an isolated slab with 6 metal-atom layers built from bulk ferroelectric Pca21 Hf0.5Zr0.5O2 in the (100) orientation (polar axis c, Hf and Zr in alternate planes, 1×2 cell, bare, doped with 2 Nd for Hf and 1 O vacancy per 51 Å² cell, dopants in the outermost cation layer at the face with the lower vacuum level before doping) was studied in r2SCAN on r2SCAN+rVV10 geometries (remark: not checked against measurements; the doped film is only metastable), where its neodymium dissolution energy (hexagonal Nd2O3 in, monoclinic HfO2 out) equals -0.185 eV per Nd and its change with doping in E_vac(high) − E_vac(low), with high and low denoting the faces as ranked before doping equals 1.70 eV.